DFT results

gaseous Co(vtms)(CO)2(NO), name: dicarbonyl(nitrosyl)(vinyltrimethylsilane)cobalt
functional: ωB97M-V//ωB97X-D3(BJ)
remark: spin-contaminated
proportion of Co 3d character in the vertically ionised molecular orbital: 42 %
proportion of N 2p character in the vertically ionised molecular orbital: 20 %
proportion of O 2p character in the vertically ionised molecular orbital: 18 %
proportion of C 2p character in the vertically ionised molecular orbital: 14 %
fraction of the vertically ionized orbital outside the occupied free-atom shells: 5 %
r<sub>rms</sub> (ionized orbital, vertical ionization): 1.8 Å